Computed values

When a chlorine dopant on a sulfur site (ClS) in ordered AlSe0.5S0.5 in P-6m2 (1 in 18) is calculated with PBE+D3(BJ), the unit cell dimension a is 3.639 Å, the unit-cell edge length c is 16.03 Å, the average distance from the dopant site to its 3 nearest neighbors is 2.519 Å and the atomic volume change ΔΩ/Ω_0 is -0.234 %.
We ran r2SCAN meta-GGA on an aluminum dopant on a silicon site (AlSi) (site 2 of 7) in ordered Si3.5Ge0.5C3 in Cm (14.3% Al) and found that its unit cell dimension a is 10.73 Å, its lattice parameter b is 3.110 Å, its unit-cell edge length c is 9.870 Å, its average distance from the dopant site to its 4 nearest neighbors is 2.044 Å and its atomic volume change ΔΩ/Ω_0 is 2.077 %.
We ran GGA-PBEsol on a scandium dopant on a lutetium site (ScLu) in half-Heusler NiLuSb in F-43m (1 in 8) and found that its unit cell dimension a is 6.166 Å, its average distance from the dopant site to its 4 nearest neighbors is 2.630 Å and its atomic volume change ΔΩ/Ω_0 is -0.812 %.
When a cadmium dopant on a cobalt site (CdCo) in cobalt ditelluride (CoTe2) in Pnnm (1 in 8) is calculated with GGA-PBEsol, the unit cell dimension a is 5.331 Å, the lattice parameter b is 6.313 Å, the unit-cell edge length c is 3.928 Å, the average distance from the dopant site to its 6 nearest neighbors is 2.830 Å and the atomic volume change ΔΩ/Ω_0 is 5.094 %.
We ran GGA-PBEsol on a lead dopant on an indium site (PbIn) in ordered In0.5Al0.5P in P3m1 (25% Pb) and found that its unit cell dimension a is 4.016 Å, its unit-cell edge length c is 6.673 Å, its average distance from the dopant site to its 4 nearest neighbors is 2.655 Å and its atomic volume change ΔΩ/Ω_0 is 2.204 %.
When a nitrogen dopant on a sulfur site (N_S) (next to 3 W) in VWS2Se2 in P3m1 (1 in 8) is calculated with r2SCAN+D3(BJ), the unit cell dimension a is 3.226 Å, the unit-cell edge length c is 12.50 Å, the average distance from the dopant site to its 3 nearest neighbors is 2.003 Å and the atomic volume change ΔΩ/Ω_0 is -1.134 %.
We ran r2SCAN meta-GGA on a germanium dopant on a boron site (GeB) in AlBSb2 in R3m (1 in 7) and found that its unit cell dimension a is 4.100 Å, its unit-cell edge length c is 20.33 Å, its average distance from the dopant site to its 4 nearest neighbors is 2.754 Å and its atomic volume change ΔΩ/Ω_0 is 3.544 %.
We ran r2SCAN meta-GGA on a zirconium dopant on a hafnium site (ZrHf) (site 1 of 2) in ordered Hf0.75Ti0.25N in Pmmm (1 in 12) and found that its unit cell dimension a is 3.163 Å, its lattice parameter b is 4.459 Å, its unit-cell edge length c is 6.311 Å, its average distance from the dopant site to its 6 nearest neighbors is 2.268 Å and its atomic volume change ΔΩ/Ω_0 is 0.372 %.
When Ga substituting for Si in α-cristobalite SiO2 in P41212 (1 in 8) is calculated with DFT-LDA, the unit cell dimension a is 5.037 Å, the unit-cell edge length c is 6.900 Å, the average distance from the dopant site to its 4 nearest neighbors is 1.803 Å and the atomic volume change ΔΩ/Ω_0 is 3.510 %.
When hafnium (Hf) in Cmcm is calculated with GGA-PBE, the unit cell dimension a is 3.199 Å, the lattice parameter b is 5.547 Å, the unit-cell edge length c is 5.059 Å, the D_calc is 13.21 g/cc, the mean nearest-neighbour distance is 3.132 Å and the average bond length from Hf to its 12 closest atoms is 3.167 Å. When Hf (α, P63/mmc) is measured, the density is 13.3 g/cm³.
When a sheet of Hf2Te3S3 is calculated with GGA-PBE, the unit cell dimension a is 3.763 Å, the lattice parameter b is 5.444 Å and the geometric thickness (center to center of the outermost atoms) is 6.828 Å.
We ran GGA-PBEsol on a calcium dopant on a scandium site (CaSc) in ordered Sc0.5Ga0.5N in R-3m (14.3% Ca) and found that its unit cell dimension a is 3.126 Å, its unit-cell edge length c is 14.81 Å, its average distance from the dopant site to its 6 nearest neighbors is 2.312 Å and its atomic volume change ΔΩ/Ω_0 is 1.779 %.
We ran GGA-PBE on an aluminum dopant on a silicon site (AlSi) in Si4Ge3C in P-43m (25% Al) and found that its unit cell dimension a is 5.329 Å, its d_avg (doped site to nearest atom) is 2.058 Å and its atomic volume change ΔΩ/Ω_0 is 1.484 %.
We ran rVV10 on FeNiI4 in P21/m and found that its unit cell dimension a is 8.125 Å, its lattice parameter b is 3.997 Å, its unit-cell edge length c is 11.39 Å, its D_calc is 5.585 g/cc, its mean nearest-neighbour distance is 2.788 Å and its conventional-cell β is 90.66 deg.
We ran GGA-PBEsol on a cadmium dopant on an indium site (CdIn) in ordered InGa0.5Al0.5O3 in P-6m2 (1 in 6) and found that its unit cell dimension a is 3.301 Å, its unit-cell edge length c is 12.00 Å, its average distance from the dopant site to its 6 nearest neighbors is 2.265 Å and its atomic volume change ΔΩ/Ω_0 is 0.620 %.
When the strontium zirconium tin oxide Sr2ZrSnO6 in I4/m is calculated with GGA-PBE, the unit cell dimension a is 5.791 Å and the unit-cell edge length c is 8.339 Å.
When Li4In2AlAs in C2/m is calculated with GGA-PBEsol, the unit cell dimension a is 8.399 Å, the lattice parameter b is 4.448 Å, the unit-cell edge length c is 8.264 Å, the D_calc is 4.269 g/cc, the mean nearest-neighbour distance is 2.658 Å and the average bond length from Al to its 14 closest atoms is 3.024 Å.
When CuPt-ordered InP0.5As0.5 is calculated with GGA-PBEsol, the unit cell dimension a is 4.231 Å, the unit-cell edge length c is 20.74 Å, the D_calc is 5.199 g/cc, the mean nearest-neighbour distance is 2.570 Å and the minimum atomic pair distance r_min is 2.549 Å.
We ran GGA-PBE on a zinc dopant on an indium site (ZnIn) in indium aluminum sulfide InAlS3 in R32 (1 in 6) and found that its unit cell dimension a is 6.353 Å, its unit-cell edge length c is 17.02 Å, its average distance from the dopant site to its 6 nearest neighbors is 2.589 Å and its atomic volume change ΔΩ/Ω_0 is -1.436 %.
When a phosphorus dopant on an arsenic site (PAs) in strontium nickel arsenide SrNi2As2 in I4/mmm (under +3% of biaxial strain in the (001) plane (on the ordered crystal's own axes), 10% P) is calculated with GGA-PBE, the unit cell dimension a is 4.279 Å, the unit-cell edge length c is 10.05 Å, the average distance from the dopant site to its 4 nearest neighbors is 2.240 Å and the atomic volume change ΔΩ/Ω_0 is -1.007 %.
When 4H-barium manganite in P6_3/mmc is calculated with GGA-PBEsol (remark: not the ground state), the unit cell dimension a is 5.616 Å and the unit-cell edge length c is 9.183 Å. Experimentally, BaMnO3 (P63/mmc) has a = 5.638, c = 9.224 Å (4H).
We ran GGA-PBEsol on hcp scandium and found that its unit cell dimension a is 3.277 Å, its unit-cell edge length c is 5.082 Å, its D_calc is 3.158 g/cc, its mean nearest-neighbour distance is 3.168 Å and its minimum atomic pair distance r_min is 3.168 Å. In experiments on it, a = 3.308, c = 5.265 Å (hexagonal) and the density is 2.99 g/cm³ (hex).
We ran GGA-PBE on Ga4PAs3 in I-42m and found that its unit cell dimension a is 5.686 Å and its unit-cell edge length c is 11.37 Å.
When a selenium dopant on a sulfur site (SeS) in 1T-tantalum disulfide (1 in 18) is calculated with PBE+D3(BJ), the unit cell dimension a is 3.334 Å, the unit-cell edge length c is 5.804 Å, the average distance from the dopant site to its 3 nearest neighbors is 2.588 Å and the atomic volume change ΔΩ/Ω_0 is 0.866 %.
When an indium dopant on a zinc site (InZn) (site 1 of 2) in cadmium zinc telluride CdZn2Te3 in P3m1 (1 in 8) is calculated with r2SCAN meta-GGA, the unit cell dimension a is 4.474 Å, the unit-cell edge length c is 11.00 Å, the average distance from the dopant site to its 4 nearest neighbors is 2.926 Å and the atomic volume change ΔΩ/Ω_0 is 3.383 %.
When a lead dopant on a gallium site (PbGa) (site 1 of 2) in ordered In0.5Ga0.5Sb in R3m (25% Pb) is calculated with GGA-PBE, the unit cell dimension a is 4.597 Å, the unit-cell edge length c is 45.83 Å, the average distance from the dopant site to its 4 nearest neighbors is 3.015 Å and the atomic volume change ΔΩ/Ω_0 is 5.048 %.
We ran GGA-PBEsol on a boron dopant on a carbon site (BC) in ordered Si1.5Ge0.5C in I-4m2 (1 in 10) and found that its unit cell dimension a is 3.254 Å, its unit-cell edge length c is 15.02 Å, its average distance from the dopant site to its 4 nearest neighbors is 1.974 Å and its atomic volume change ΔΩ/Ω_0 is 1.217 %.
When an isolated sheet of vanadium(III) chloride (VCl3) is calculated with GGA-PBEsol, the unit cell dimension a is 5.923 Å and the geometric thickness (center to center of the outermost atoms) is 2.700 Å.
When the bismuth aluminum oxide BiAlO3 in P4mm is calculated with GGA-PBEsol, the unit cell dimension a is 3.630 Å, the unit-cell edge length c is 4.430 Å, the D_calc is 8.076 g/cc, the mean nearest-neighbour distance is 1.933 Å and the average bond length from Al to its 5 closest atoms is 1.861 Å. Experimentally, BiAlO3 (perovskite, R3c) has a density of 8.201 g/cm³ (from unit-cell volume).
When ordered Mg0.5Cd0.5S0.5Te0.5 in Pmm2 is calculated with GGA-PBEsol, the unit cell dimension a is 4.341 Å, the lattice parameter b is 4.330 Å, the unit-cell edge length c is 6.014 Å, the D_calc is 4.353 g/cc, the mean nearest-neighbour distance is 2.574 Å and the average bond length from Te to its 4 closest atoms is 2.760 Å.
When a lead dopant on a gallium site (PbGa) (next to 3 As and 1 Sb) in Ga3SbAs2 in P3m1 (16.7% Pb) is calculated with GGA-PBE, the unit cell dimension a is 4.265 Å, the unit-cell edge length c is 10.64 Å, the average distance from the dopant site to its 4 nearest neighbors is 2.858 Å and the atomic volume change ΔΩ/Ω_0 is 7.591 %.
When a tellurium dopant on an antimony site (TeSb) in ordered GaP0.25As0.5Sb0.25 in R3m (1 in 4) is calculated with GGA-PBEsol, the unit cell dimension a is 4.064 Å, the unit-cell edge length c is 39.72 Å, the average distance from the dopant site to its 4 nearest neighbors is 2.684 Å and the atomic volume change ΔΩ/Ω_0 is 1.002 %.